interstitial nitrogen at the (310)[001] Σ5 symmetric tilt grain boundary of L1₂ Al3Sc, one solute atom per 1.06 nm²
functional: RPBE
remark: not checked against measurements
Rice-Wang embrittlement energy per solute atom, signed negative for embrittlers and positive for cohesion enhancers, solute at its lowest-energy site on either fracture surface: -0.13 eV

interstitial N at the Σ5 (310)[001] symmetric tilt grain boundary in θ-CuAl2, one solute atom per 0.91 nm²
functional: DFT-r2SCAN
remark: not checked against measurements
Rice-Wang embrittlement energy per solute atom, signed negative for embrittlers and positive for cohesion enhancers, solute not redistributed after cleavage: -0.31 eV
change in the Griffith work of interfacial separation due to the solute (solute left at the site where cleavage finds it): -0.05 J/m2
ΔE_FS, interstitial solute from bulk CuAl2 to the cleaved surface, solute not relocated after cleavage (negative if bound): -0.49 eV

Si on a Ru site at the Σ9 (221)[1-10] symmetric tilt grain boundary of CsCl-structured RuAl, one solute atom per 0.80 nm²
functional: DFT-r2SCAN
remark: not checked against measurements
Rice-Wang embrittlement energy per solute atom, signed negative for embrittlers and positive for cohesion enhancers, solute at its lowest-energy site on either fracture surface: -0.89 eV
change in the Griffith work of interfacial separation due to the solute (most stable site on either fracture surface): -0.18 J/m2
solute segregation energy to the free surface of RuAl, substitutional bulk reference, most favourable site on either fracture surface (negative favours segregation): -2.37 eV

Co at the Cu(111)/N-terminated wurtzite AlN(000-1) coincidence interface, one solute atom per 0.72 nm², matched at 13:9 surface cells, rotated by 13.9°, AlN strained by -2.2% and -2.2%
functional: RPBE
remark: the same calculation in r2SCAN missed its lab check; an idealized interface, with no sites tried inside the AlN; the fracture surfaces are metastable; the conductor would break within itself first; includes a transfer of charge that parted faces wouldn't have
solute-induced change in the work of separation per solute atom in the Rice-Wang model, solute on the AlN side after fracture (negative = embrittling): -1.52 eV

V at the Cu(111)/β-Si3N4(0001) coincidence interface, one solute atom per 0.50 nm², matched at 9:1 surface cells, rotated by 0°, Si3N4 strained by -0.3% and -0.3%
functional: DFT-r2SCAN
remark: this method missed its lab check; an idealized interface, with no sites tried inside the Si3N4; the fracture surfaces are metastable; the conductor would break within itself first; includes a transfer of charge that parted faces wouldn't have
solute-induced change in the work of separation per solute atom in the Rice-Wang model, solute on the Si3N4 side after fracture (negative = embrittling): -0.86 eV
change in interfacial work of separation ΔW_sep per area, solute on the Si3N4 side after fracture: -0.28 J/m2

Ti substituting for Rh at the Σ3 (112)[1-10] symmetric tilt grain boundary in RhAl with the CsCl structure, one solute atom per 0.87 nm²
functional: RPBE
remark: not checked against measurements
Rice-Wang embrittlement energy per solute atom, signed negative for embrittlers and positive for cohesion enhancers, solute at its lowest-energy site on either fracture surface: -0.60 eV

interstitial H at the coincidence interface of C54 TiSi2(001) with bcc Ta(110), one solute atom per 1.18 nm², matched at 6:15 surface cells, rotated by 10.7°, Ta strained by 1.6% and 0.2%, with a the shortest axis and c the longest
functional: DFT-r2SCAN
remark: this method missed its lab check; an idealized interface, with no sites tried inside the Ta; the conductor would break within itself first
Rice-Wang change in work of separation per solute atom, solute on the Ta fracture surface (negative if embrittling): -0.67 eV
ΔW_sep (solute on the Ta fracture surface): -0.09 J/m2

substitution of Si by P at the coincidence interface formed by the Si-terminated (111) surface of CoSi2 and the (0001) surface of Ti, one solute atom per 0.86 nm², matched at 7:12 surface cells, rotated by 10.9°, Ti strained by -2.2% and -2.2%
functional: RPBE
remark: the same calculation in r2SCAN missed its lab check; an idealized interface, with no sites tried inside the Ti; the partner has distorted; the fracture surfaces are metastable; the interface was relaxed in a higher electronic state; the conductor would break within itself first
solute-induced change in the work of separation per solute atom in the Rice-Wang model, solute on the CoSi2 side after fracture (negative = embrittling): -0.22 eV

O at the Ir(111)/α-Al2O3(0001) coincidence interface with Al-terminated α-Al2O3, one solute atom per 0.77 nm², matched at 3:1 surface cells, rotated by 30°, Al2O3 strained by -1.1% and -1.1%
functional: DFT-r2SCAN
remark: this method missed its lab check; an idealized interface, with no sites tried inside the Al2O3; the cell's two interfaces act on each other across the thin layer
Rice-Wang change in work of separation per solute atom, solute on the Ir fracture surface (negative if embrittling): -2.00 eV
ΔW_sep (solute on the Ir fracture surface): -0.42 J/m2

Ge segregated at the Σ3 (111)[1-10] symmetric tilt grain boundary in fcc Cu, one solute atom per 0.66 nm²
functional: DFT-PBEsol
remark: only its sign in r2SCAN was checked against measurements
Rice-Wang embrittlement energy per solute atom, signed negative for embrittlers and positive for cohesion enhancers, solute at its lowest-energy site on either fracture surface: -0.77 eV

Ru_Si at the Σ11 (113)[1-10] symmetric tilt grain boundary in CaF2-type CoSi2, one solute atom per 0.94 nm²
functional: DFT-PBEsol
remark: not checked against measurements; the fracture surfaces are metastable
Rice-Wang embrittlement energy per solute atom, signed negative for embrittlers and positive for cohesion enhancers, solute at its lowest-energy site on either fracture surface: -0.40 eV

Th at the Σ5 (001) twist grain boundary in fcc Ir, one solute atom per 0.74 nm²
functional: DFT-PBEsol
remark: only its sign in r2SCAN was checked against measurements
Rice-Wang embrittlement energy per solute atom, signed negative for embrittlers and positive for cohesion enhancers, solute at its lowest-energy site on either fracture surface: -2.91 eV

C at the Σ11 (113)[1-10] symmetric tilt grain boundary in bcc Mo, one solute atom per 0.99 nm²
functional: DFT-r2SCAN
remark: only its sign was checked against measurements
Rice-Wang embrittlement energy per solute atom, signed negative for embrittlers and positive for cohesion enhancers, solute at its lowest-energy site on either fracture surface: 0.66 eV
change in the Griffith work of interfacial separation due to the solute (most stable site on either fracture surface): 0.11 J/m2

Mn at the (10-13)[1-210] symmetric tilt grain boundary in hcp Ru, one solute atom per 0.67 nm²
functional: DFT-r2SCAN
remark: only its sign was checked against measurements; the host has moments that may be an artifact
Rice-Wang embrittlement energy per solute atom, signed negative for embrittlers and positive for cohesion enhancers, solute not redistributed after cleavage: -0.60 eV
change in the Griffith work of interfacial separation due to the solute (solute left at the site where cleavage finds it): -0.14 J/m2

Co at the Σ5 (310)[001] symmetric tilt grain boundary in fcc Rh, one solute atom per 0.91 nm²
functional: DFT-r2SCAN
remark: only its sign was checked against measurements
Rice-Wang embrittlement energy per solute atom, signed negative for embrittlers and positive for cohesion enhancers, solute not redistributed after cleavage: 0.05 eV
change in the Griffith work of interfacial separation due to the solute (solute left at the site where cleavage finds it): 0.01 J/m2

interstitial N at the coincidence interface of tetragonal MoSi2(110) with Si-terminated 3C-SiC(111), one solute atom per 0.71 nm², matched at 4:9 surface cells, rotated by 0.1°, SiC strained by -2% and -2.3%
functional: DFT-PBEsol
remark: the same calculation in r2SCAN missed its lab check; an idealized interface, with no sites tried inside the SiC
solute-induced change in the work of separation per solute atom in the Rice-Wang model, solute on the MoSi2 side after fracture (negative = embrittling): 0.03 eV

H at the Rh/TaN coincidence phase boundary, (111) plane of Rh against the Ta-terminated (0001) plane of WC-type TaN, one solute atom per 1.00 nm², matched at 16:13 surface cells, rotated by 13.9°, TaN strained by 1.5% and 1.5%
functional: DFT-r2SCAN
remark: this method missed its lab check; an idealized interface, with no sites tried inside the TaN; the host has moments that may be an artifact; the conductor would break within itself first
Rice-Wang change in work of separation per solute atom, solute on the Rh fracture surface (negative if embrittling): -0.38 eV
ΔW_sep (solute on the Rh fracture surface): -0.06 J/m2

Mg at the Cu/TaN coincidence phase boundary, (111) plane of Cu against the Ta-terminated (0001) plane of WC-type TaN, one solute atom per 0.66 nm², matched at 4:3 surface cells, rotated by 30°, TaN strained by -0.6% and -0.6%
functional: RPBE
remark: the same calculation in r2SCAN missed its lab check; an idealized interface, with no sites tried inside the TaN; the conductor would break within itself first
solute-induced change in the work of separation per solute atom in the Rice-Wang model, solute on the TaN side after fracture (negative = embrittling): -0.43 eV

O at the Cu(111)/α-Al2O3(0001) coincidence interface with Al-terminated α-Al2O3, one solute atom per 0.72 nm², matched at 13:4 surface cells, rotated by 13.9°, Al2O3 strained by -4.2% and -4.2%
functional: RPBE
remark: the same calculation in r2SCAN missed its lab check; an idealized interface, with no sites tried inside the Al2O3; the cell's two interfaces act on each other across the thin layer; the fracture surfaces are metastable
solute-induced change in the work of separation per solute atom in the Rice-Wang model, solute on the Al2O3 side after fracture (negative = embrittling): 3.29 eV

B20 CoSi(001)/TiN(111) CSL heterointerface (Ti-terminated TiN) with interstitial B, one solute atom per 1.15 nm², matched at 6:15 surface cells, rotated by 0°, TiN strained by 1.5% and -2.4%
functional: DFT-PBEsol
remark: the same calculation in r2SCAN missed its lab check; an idealized interface, with no sites tried inside the TiN; the interface was relaxed in a higher electronic state; the conductor would break within itself first
solute-induced change in the work of separation per solute atom in the Rice-Wang model, solute on the TiN side after fracture (negative = embrittling): 0.83 eV

O at the Ir/TiN coincidence phase boundary with (111) planes facing each other and Ti-terminated TiN, one solute atom per 1.02 nm², matched at 16:13 surface cells, rotated by 13.9°, TiN strained by 0.8% and 0.8%
functional: DFT-r2SCAN
remark: this method missed its lab check; an idealized interface, with no sites tried inside the TiN; the conductor would break within itself first
solute-induced change in the work of separation per solute atom in the Rice-Wang model, solute on the TiN side after fracture (negative = embrittling): -4.24 eV
change in interfacial work of separation ΔW_sep per area, solute on the TiN side after fracture: -0.66 J/m2

Cu substituting for Co at the coincidence interface of Si-terminated CoSi2(111) with Ta-terminated WC-type TaN(0001), one solute atom per 0.86 nm², matched at 7:12 surface cells, rotated by 10.9°, TaN strained by -2.2% and -2.2%
functional: DFT-r2SCAN
remark: this method missed its lab check; an idealized interface, with no sites tried inside the TaN; the conductor would break within itself first
solute-induced change in the work of separation per solute atom in the Rice-Wang model, solute on the TaN side after fracture (negative = embrittling): 0.37 eV
change in interfacial work of separation ΔW_sep per area, solute on the TaN side after fracture: 0.07 J/m2

Cu at the Ir(111)/β-Si3N4(0001) coincidence interface, one solute atom per 1.60 nm², matched at 25:3 surface cells, rotated by 30°, Si3N4 strained by 3.2% and 3.2%
functional: DFT-PBEsol
remark: the same calculation in r2SCAN missed its lab check; an idealized interface, with no sites tried inside the Si3N4
Rice-Wang change in work of separation per solute atom, solute on the Ir fracture surface (negative if embrittling): 0.58 eV

B interstitial at the (114)[1-10] symmetric tilt GB in C11b MoSi2, one solute atom per 0.81 nm²
functional: DFT-PBEsol
remark: not checked against measurements; the fracture surfaces are metastable
Rice-Wang embrittlement energy per solute atom, signed negative for embrittlers and positive for cohesion enhancers, solute not redistributed after cleavage: -0.30 eV

W at the Rh(111)/β-Si3N4(0001) coincidence interface, one solute atom per 1.56 nm², matched at 25:3 surface cells, rotated by 30°, Si3N4 strained by 2% and 2%
functional: DFT-PBEsol
remark: the same calculation in r2SCAN missed its lab check; an idealized interface, with no sites tried inside the Si3N4
Rice-Wang change in work of separation per solute atom, solute on the Rh fracture surface (negative if embrittling): -0.18 eV

Cl substituting for Si at the Σ3 (111)[1-10] symmetric tilt boundary in fluorite NiSi2, one solute atom per 0.88 nm²
functional: DFT-PBEsol
remark: not checked against measurements
Rice-Wang embrittlement energy per solute atom, signed negative for embrittlers and positive for cohesion enhancers, solute at its lowest-energy site on either fracture surface: -1.68 eV

Cl replacing Si at the (103)[010] STGB in C11b WSi2, one solute atom per 1.00 nm²
functional: RPBE
remark: not checked against measurements
Rice-Wang embrittlement energy per solute atom, signed negative for embrittlers and positive for cohesion enhancers, solute not redistributed after cleavage: -3.77 eV

substitutional Cu on the Si site at the Si-terminated CoSi2(111)/β-Si3N4(0001) coincidence interface, one solute atom per 0.49 nm², matched at 4:1 surface cells, rotated by 0°, Si3N4 strained by -1.2% and -1.2%
functional: DFT-r2SCAN
remark: this method missed its lab check; an idealized interface, with no sites tried inside the Si3N4; the fracture surfaces are metastable
solute-induced change in the work of separation per solute atom in the Rice-Wang model, solute on the CoSi2 side after fracture (negative = embrittling): 0.33 eV
change in interfacial work of separation ΔW_sep per area, solute on the CoSi2 side after fracture: 0.11 J/m2

interstitial H at the coincidence interface of Pnma NiSi(010) with two sheets of graphene, one solute atom per 1.13 nm², matched at 4:21 surface cells, rotated by 12.6°, graphene strained by 2.4% and 1%
functional: RPBE+D4
remark: the same calculation in r2SCAN missed its lab check; an idealized interface, with no sites tried inside the graphene
Rice-Wang strengthening energy η per solute atom (η < 0 for embrittlement, solute on the graphene side after separation): 1.93 eV

Si-decorated coherent Rh(111)/Ru(0001) interface, one solute atom per 0.75 nm², matched at 1:1 surface cells, rotated by 0°, Ru strained by -0.6% and -0.6%
functional: DFT-r2SCAN
remark: this method missed its lab check; an idealized interface, with no sites tried inside the Ru; the host has moments that may be an artifact; the conductor would break within itself first
Rice-Wang change in work of separation per solute atom, solute on the Ru fracture surface (negative if embrittling): 0.40 eV
ΔW_sep (solute on the Ru fracture surface): 0.09 J/m2

B at the coincidence interface of Cu(111) with N-terminated TiN(111), one solute atom per 0.66 nm², matched at 4:3 surface cells, rotated by 30°, TiN strained by -2.4% and -2.4%
functional: DFT-PBEsol
remark: the same calculation in r2SCAN missed its lab check; an idealized interface, with no sites tried inside the TiN
solute-induced change in the work of separation per solute atom in the Rice-Wang model, solute on the TiN side after fracture (negative = embrittling): -2.31 eV

Mo at the coincidence interface of Ru(0001) with Ta-terminated WC-type TaN(0001), one solute atom per 1.01 nm², matched at 16:13 surface cells, rotated by 13.9°, TaN strained by 2.2% and 2.2%
functional: DFT-r2SCAN
remark: this method missed its lab check; an idealized interface, with no sites tried inside the TaN; the host has moments that may be an artifact; the conductor would break within itself first
Rice-Wang change in work of separation per solute atom, solute on the Ru fracture surface (negative if embrittling): -0.32 eV
ΔW_sep (solute on the Ru fracture surface): -0.05 J/m2